DFT results

Within TASK, neutral titanium on the ruthenium site (Ti_Ru) (next to 3 Ta and 5 Ti) in Ti₄TaRu₃Cu₂ intermetallic in Cm (30-atom cell) is found to have a N(E) within ~0.4 eV of EF of 0.699 states/eV per atom. Within DFT-PBEsol, W substituting for Ga in Heusler Co2MnGa in Fm-3m (1 in 8) is found to have a N(E) within ~0.4 eV of EF of 0.573 states/eV per atom, a spin polarization ratio near the Fermi energy of 62.26 %, a total magnetization of the cell of 35.01 μB and a largest single-site spin moment (m_max) of 2.867 μB. Ta₄FePt intermetallic in P4/mcc was studied in DFT-r2SCAN, where its N(E) within ~0.4 eV of EF equals 0.856 states/eV per atom. Within DFT-PBEsol, TiNiCo₆ intermetallic in Fm-3m is found to have a N(E) within ~0.4 eV of EF of 1.110 states/eV per atom, a spin polarization ratio near the Fermi energy of -53.83 %, a Hill shear modulus of 92.96 GPa, a Hill-averaged Young's modulus of 244.5 GPa, a largest single-site spin moment (m_max) of 1.430 μB and an energy relative to the composition-weighted average of TiCo₃ and NiCo₃ in their Pm-3m forms of 58.90 meV per atom. A tellurium dopant on a phosphorus site (Te_P) (6-fold site) in ordered InP₀.₅Sb₀.₅ in P-1 (1 in 9) was studied in DFT-HSE06, where its N(E) within ~0.4 eV of EF equals 0.251 states/eV per atom. Within r2SCAN+SOC, Hf3ZrRu4 in Pmmm is found to have a N(E) within ~0.4 eV of EF of 0.246 states/eV per atom. A neutral zirconium vacancy defect (Vac_Zr) in ZnZr intermetallic in Pm-3m (32-atom cell) was studied in DFT-PBEsol, where its N(E) within ~0.4 eV of EF equals 0.635 states/eV per atom. Within HSE03, Pd₅Au intermetallic in P4/mmm is found to have a N(E) within ~0.4 eV of EF of 1.094 states/eV per atom.